First-principles data

formula	symmetry	functional	result
TiMo2Cr2	Cmcm	DFT-r2SCAN	worst-axis ρ0λ 16.0 ×10⁻¹⁶ Ω m²; transport spin polarization Pt -11 %
Ca5Sn2As6	Pbam	r2SCAN+rVV10	EFG tensor eigenvalue Vzz for Sn -5.29 ×10²¹ V/m²; ηQ(Sn) 0.08
Li4Bi2O5	P-1	DFT-r2SCAN	effective electron mass along a direction 5° from [010] 1.1 m₀; conduction-band effective mass at 15° from the normal to the (001) plane 1.2 m₀; effective electron mass at 20° to the a direction 4.0 m₀
AuCu3-type LuPt3	-	DFT-r2SCAN	formation enthalpy -1.12 eV/atom
Dy12Mn5C15	P-62m	DFT-r2SCAN	5d-projected electron count per Dy site in the occupied bands 2.0; 3d-projected electron count per Mn site in the occupied bands 5.7; centroid of the occupied Mn 3d PDOS (EF = 0) -2.63 eV; 2p-projected electron count per C site in the occupied bands 3.2; centroid of the occupied C 2p PDOS (EF = 0) -3.57 eV
Ca6Mg2Rh	Fm-3m	DFT-r2SCAN	CIE 1976 lightness 86; CIELAB a* 0.00; b* value 11; chroma C* 11
SrSn3Se4	Cmmm	r2SCAN+rVV10	C11 92.7 GPa; C12 13.4 GPa; C13 54.6 GPa; C22 133 GPa; C23 13.0 GPa; C33 90.2 GPa
Rb2MgSnSe4	I-42m	r2SCAN+rVV10	4p-projected electron count per Rb site in the occupied bands 6.0; mean energy of the filled rubidium 4p states measured from the valence band edge -10.25 eV; 5s-projected electron count per Sn site in the occupied bands 1.2; mean energy of the filled tin 5s states measured from the valence band edge -7.31 eV; 5p-projected electron count per Sn site in the occupied bands 2.1; 4p-projected electron count per Se site in the occupied bands 4.9